thermal ALD of TiSi2 on Si-terminated C54-TiSi2(111) from Ti(N(CH3)2)2Cl2, then SiCl4, then H2, doses: 10 Pa for 2 s then 100 Pa for 10 s then 100 Pa for 10 s, with 5 s purges | a mean-field microkinetic model on r2SCAN+rVV10//rev-vdW-DF2 (worse than guessing on published processes) (remark: this model missed its lab check; growth from the precursor alone may be false; the model has no sink for the precursor's carbon, so any that stays limits growth; saturation is unsure, as dense layers rebuild the surface; no growth of TiSi2, with solid C favoured; that may be false, as this functional puts deposition too far uphill) | net growth per cycle of silicon at a deposition temperature of 100 °C: 0.00 atoms/nm² | net growth per cycle of titanium at a deposition temperature of 100 °C: 0.00 atoms/nm²
thermal ALD of WSi2 on Si-terminated tetragonal WSi2(112) using WCl5 and then Si3H8, doses: 10 Pa for 2 s then 100 Pa for 10 s, with 5 s purges | a mean-field microkinetic model on r2SCAN+rVV10//rev-vdW-DF2 (worse than guessing on published processes) (remark: this model missed its lab check; some by-products' volatility is assumed; saturation is unsure, as dense layers rebuild the surface; self-limited growth; the amount may depend on the film's assumed reach) | net growth per cycle of silicon at a deposition temperature of 400 °C: 2.0 atoms/nm² | net growth per cycle of tungsten at a deposition temperature of 400 °C: 1.0 atoms/nm²
thermal-mode ALD of TaSi2, step 1 TaF5, step 2 Si3H8, on the Si-terminated TaSi2(10-12) growth surface, doses: 10 Pa for 2 s then 100 Pa for 10 s, with 5 s purges | a mean-field microkinetic model on optB88-vdW//rev-vdW-DF2 (worse than guessing on published processes) (remark: this model missed its lab check; some by-products' volatility is assumed; saturation is unsure, as dense layers rebuild the surface; no growth of TaSi2; that may be false, as this functional puts deposition too far uphill) | net growth per cycle of silicon at a deposition temperature of 100 °C: 0.012 atoms/nm² | net growth per cycle of tantalum at a deposition temperature of 100 °C: 0.0061 atoms/nm²
thermal ALD of TiSi on Si-terminated TiSi(210) (axes b < c < a) from TiCl4, then SiHCl3, then H2, doses: 10 Pa for 2 s then 100 Pa for 10 s then 100 Pa for 10 s, with 5 s purges | a mean-field microkinetic model on r2SCAN+rVV10//rev-vdW-DF2 (worse than guessing on published processes) (remark: this model missed its lab check; no growth of TiSi, with solid TiCl3 favoured; that may be false, as this functional puts deposition too far uphill) | net growth per cycle of silicon at a deposition temperature of 100 °C: 0.00 atoms/nm² | net growth per cycle of titanium at a deposition temperature of 100 °C: 0.00 atoms/nm²